{"formula": "InHI", "sg": "#71", "xc": "GW (G₀W₀@r²SCAN)", "computed direct gap Eg,dir [eV]": 2.804}
{"formula": "GaCo7", "sg": "#225", "xc": "PET-OMat-S (machine-learned potential)", "Voigt–Reuss–Hill shear modulus [GPa]": 74.40, "Hill Young's modulus EH [GPa]": 194.4, "second-order elastic constant C11 [GPa]": 221.7, "second-order elastic constant C12 [GPa]": 139.9, "second-order elastic constant C44 [GPa]": 111.0, "Hill-averaged Poisson ratio": 0.306}
{"formula": "Ba5Sb2OS", "sg": "#123", "xc": "r2SCAN meta-GGA", "enthalpy of formation [eV atom⁻¹]": -1.9}
{"formula": "CuAl2-type FeGe2", "case": "pressurized to 6 GPa", "xc": "PBEsol+SOC", "density of electronic states g(E) within roughly 0.2 eV on either side of the Fermi level [states/eV per atom]": 0.486, "max. atomic spin moment ms [μB]": 1.181, "magnitude of the largest atomic orbital magnetic moment [μB]": 0.021, "measured": "FeGe2 (I4/mcm) at ambient pressure: ordered moment = 1 μB (for Fe, 4.2 K, approximate)"}
{"formula": "AgC2Se2O6F6", "sg": "#2", "xc": "rVV10", "cell volume per atom [A^3/atom]": 15}
{"formula": "rock salt ZnO", "case": "ε_[001] = -0.75%, uniaxial", "xc": "rigid-ion Morse (force field)", "strain energy per atom [meV per atom]": 0.428, "uniaxial tensile stress (negative in compression) [GPa]": -2.057}
{"formula": "Li5NBr2", "sg": "#71", "case": "+1.12% shear, axes [010] and [100]", "xc": "PET-OMat-S (machine-learned potential)", "strain energy per atom [meV per atom]": 0.138, "shearing stress [GPa]": 0.235}
{"formula": "NiSrSi", "sg": "#129", "case": "biaxial ε∥ = -1%, (001) plane", "xc": "HSE06 hybrid DFT", "wavenumber of the lowest-lying optical phonon at the Brillouin zone centre (negative if imaginary) [cm⁻¹]": 80.79}